DFT results

## hydroxylated α-Al2O3(0001) termination with 15.3 μ-OH/nm², intact adsorbed Pt(MeCp)Me3, adsorbed at a surface density of 0.73 × 10¹⁴ per cm²
r2SCAN on r2SCAN+rVV10 geometries results
adsorption-induced vacuum level shift ΔE_vac (relative to the surface without adsorbate): 0.04 eV

## hydroxylated wurtzite ZnO(10-10) with 3.0 terminal OH, 3.0 bridging OH and 3.0 H2O per nm², reacted acetylacetone (enol) (split into C5H7O2 (on Zn) and H (on O)), adsorbed at a surface density of 0.75 × 10¹⁴ per cm²
r2SCAN on r2SCAN+rVV10 geometries results
remark: other products may be lower
adsorption-induced vacuum level shift ΔE_vac (relative to the surface without adsorbate): -0.60 eV

## clean m-HfO2(-111), adsorbed product of the step ZrCp(NMe2)3 → Zr(C5H5)(NMe2)2* + NMe2*, adsorbed at a surface density of 0.76 × 10¹⁴ per cm²
r2SCAN on r2SCAN+rVV10 geometries results
remark: the product may have lower forms
adsorption-induced vacuum level shift ΔE_vac (relative to the surface without adsorbate): -0.93 eV